First-principles data

DFT-r2SCAN gives Dy3Ru4Si12 (Cmce) a mean Bader basin volume (Dy) of 15.3 Å³, a mean Bader basin volume (Ru) of 18.8 Å³ and a mean Bader basin volume (Si) of 15.1 Å³.